Compound	Space group	System	Method	Remark	Result	experimental value
ordered AlSb0.25P0.25As0.5	Pm, no. 6	(001) plane strained biaxially by -2%	GFN1-xTB (tight binding)	-	lowest Γ-point phonon frequency excluding acoustic modes (imaginary reported as negative) -46.59 cm^-1	-
CuInC2O6	R-3	at 3 GPa	hybrid DFT (HSE06)	-	computed minimum vertical band gap 2.126 eV	-
Cs-I	-	-	DFT (r2SCAN)	-	stiffness matrix element C44 1.21 GPa; ν (Hill average) 0.338	C44 = 1.48 GPa (bcc, single crystal, 78 K), Poisson's ratio = 0.3 (bcc)
In2NSe	R-3m, no. 166	-	PET-OMat-S (machine-learned potential)	-	cell volume per atom 19 Å3/atom	-
Fe2NiPt	Cmmm, no. 65	-	DFT (LDA)	-	density of states N(E) averaged over approximately EF ± 0.2 eV 0.650 states/eV per atom; Fermi-surface average of vF 4.169 10⁵ m/s; spin polarization around the Fermi energy -38.55 %; highest spin magnetic moment among all atomic sites 2.671 Bohr magnetons	-
ordered CdSe0.2Te0.8	R3m, no. 160	(0001) plane strained biaxially by +1.6%	bond-order (force field)	-	E_strain 3.824 meV atom⁻¹; mean in-plane stress (negative in compression) 1.155 GPa	-
BaCdFP	P4/nmm, no. 129	(001) plane strained biaxially by +3%	DFT (LDA)	without LO-TO splitting	maximum zone-center phonon frequency (no LO-TO splitting) 288 cm^-1	-
BiO6Sr2Ta	Pmm2, no. 25	-	HSE06@PBE	-	computed Eg 2.8 eV	-
Al4AsGa4N7	Pm, no. 6	-0.8% [100] uniaxial strain	DFT-PBE	-	computed Eg 0.0 eV	-
CuAu-ordered CuInS2	P-4m2, no. 115	+2% strain along [100], no Poisson relaxation	HSE03	-	computed Eg 0.9 eV	unstrained CuInS2 (I-42d): band gap = 1.55 eV (bulk)
CrCuO2	C2/m, no. 12	-	mBJ	-	total magnetic moment per atom 0.0 Bohr magnetons per atom	-
LiCrS2	C2/m	-	DFT-PBEsol	-	formation energy per atom -1.0 eV per atom	-